Simulation summary

| crystal | symmetry | case | functional | remark | vertical photoionization energy (electron release from charge -1) [eV] | vertical emission energy if radiative (hole capture at charge -1) [eV] |
|---|---|---|---|---|---|---|
| α-Al2O3 | R-3c | Si on Al's site, net spin 1 μB at charge 0 and 0 μB at charge -1, in a metastable form at charge -1 | HISS | one charge is never the lowest (negative U); such values missed their lab check | 3.79 | 5.66 |